Simulation summary

rubidium chromium telluride RbCrTe2 in No. 160
functional: SCAN
calculated band gap: 0.51 eV

Sr2Au2PSb in No. 38
functional: r²SCAN+D4
calculated band gap: 0.00 eV

Ba2Ag intermetallic in No. 139
functional: HISS
calculated band gap: 0.00 eV

AgAlTe2 (silver aluminum telluride) in No. 122, (110)-plane biaxial strain: +1.6%, cell clamped out of plane
functional: HISS+SOC
calculated band gap: 2.11 eV
observed: unstrained AgAlTe2 (chalcopyrite, I-42d): band gap 2.27 eV (300 K)

CrCoNi3 intermetallic in No. 8
functional: mBEEF
calculated band gap: 0.00 eV

BaMgAu2Ga intermetallic in No. 119
functional: HSE12
calculated band gap: 0.00 eV

Na4Be4AsP3 in No. 44
functional: HSE06
calculated band gap: 1.94 eV

NbZrS3Te in No. 156
functional: OFR2
calculated band gap: 0.00 eV

HfRhIrSn intermetallic in No. 216
functional: LDA
calculated band gap: 0.00 eV

cesium lithium lutetium chloride Cs2LiLuCl6 in No. 225
functional: HSE06@PBE
calculated band gap: 6.81 eV

TlAsF6 (thallium hexafluoroarsenate) in No. 148, biaxially strained by -1.5% in the (11-20) plane
functional: r²SCANh
calculated band gap: 6.11 eV

Mg3Rh2PdIn3 intermetallic in No. 189
functional: LDA
calculated band gap: 0.00 eV